Q: What does BLYP give for La<sub>3</sub>YBiSb<sub>3</sub> (Amm2) (remark: doubtful: it includes the strain energy of another functional's geometry)?
A: The mixing energy relative to La<sub>3</sub>YSb<sub>4</sub> and La<sub>3</sub>YBi<sub>4</sub> in the Cmmm structure is 0.421 meV/atom.